DFT results

| Formula | Symmetry | Case | Theory | Remark | Substitution energy [eV] |
|---|---|---|---|---|---|
| rock-salt YSb | Fm-3m | Sr substituting for Y, 1 in 16 | DFT (PBE) | - | 0.7 |
| ScAlSe3 | P3m1 | aluminum-site tin (Sn_Al), 1 in 7 | r²SCAN+D3(BJ) | - | 2.2 |
| TiSnS4 | Imma | In substituting for Sn, 1 in 6 | r2SCAN meta-GGA | - | 0.2 |
| LaPd2In | P6_3/mmc | indium-site lead (Pb_In), 1 in 8 | DFT (PBE) | doubtful: it includes the strain energy of another functional's geometry | 0.5 |
| In2O3 | R3m | Pb substituting for In (5-fold site), 1 in 14 | r2SCAN meta-GGA | - | 2.6 |
| PtNiSi2 | Pmn2_1 | nickel-site zinc (Zn_Ni), 1 in 8 | DFT-LDA | - | 2.0 |
| 1T-platinum(IV) selenide | P-3m1 | platinum-site indium (In_Pt), 1 in 9 | rev-vdW-DF2 | - | 0.4 |
| PtCuAl4 | I422 | aluminum-site tin (Sn_Al), 1 in 16 | DFT (PBE) | doubtful: it includes the strain energy of another functional's geometry | 0.6 |
| Ge3Si | P1 | germanium-site aluminum (Al_Ge) (site 1 of 9), 1 in 27 | DFT-LDA | doubtful: it includes the strain energy of another functional's geometry | 0.4 |
| SnGeSSe3 | P3m1 | Bi substituting for Sn, under -1.6% of biaxial strain in the (0001) plane, 1 in 4 | DFT (PBE) | doubtful: it includes the strain energy of another functional's geometry | 1.3 |
| copper zinc tin selenide | I-42m | tin-site germanium (Ge_Sn), 1 in 4 | PET-OMat-S (machine-learned potential) | - | 0.3 |
| Li2PtSb | F-43m | antimony-site silicon (Si_Sb), 1 in 8 | DFT (PBE) | - | 0.0 |
| Ga4P3As | P-4m2 | gallium-site zinc (Zn_Ga) (next to 2 As and 2 P), 1 in 16 | DFT-LDA | - | 0.7 |
| Mo2SeTe3 | P3m1 | selenium-site antimony (Sb_Se), 1 in 4 | rev-vdW-DF2 | - | 1.5 |
| TiNbAl6 | P4/mmm | aluminum-site zinc (Zn_Al) (next to 8 Al and 4 Nb), 1 in 24 | vdW-DF-C09 | doubtful: it includes the strain energy of another functional's geometry | 0.4 |
| CuZn2AlSe4 | I-42m | aluminum-site cadmium (Cd_Al), 1 in 4 | MACE-MPA-0 (machine-learned potential) | - | 1.0 |
| BaPtSi3 | I4mm | barium-site strontium (Sr_Ba), 1 in 5 | DFT (PBEsol) | - | -0.1 |
| SnSi4Ge5 | Cm | silicon-site antimony (Sb_Si) (site 4 of 4), 1 in 12 | DFT (PBEsol) | - | 0.7 |
| Ti4CN3 | P4/mmm | nitrogen-site boron (B_N) (site 2 of 2), 1 in 12 | DFT (PBE) | - | 2.5 |
| pyrargyrite silver orthothioantimonite | R3c | antimony-site silicon (Si_Sb), 1 in 4 | DFT (PBEsol) | - | 0.3 |
| GaAl2N3 | Cm | gallium-site germanium (Ge_Ga) (site 2 of 2), 1 in 6 | r2SCAN meta-GGA | doubtful: it includes the strain energy of another functional's geometry | 3.3 |
| zincblende zinc(II) sulfide | - | sulfur-site arsenic (As_S), 1 in 16 | r2SCAN meta-GGA | - | 2.8 |
| rocksalt titanium(III) nitride | Fm-3m | nitrogen-site sulfur (S_N), 1 in 16 | DFT (PBEsol) | doubtful | 2.9 |
| Hg4Se3Te | P3m1 | mercury-site indium (In_Hg) (site 1 of 4), 1 in 16 | PET-OMat-S (machine-learned potential) | - | -0.7 |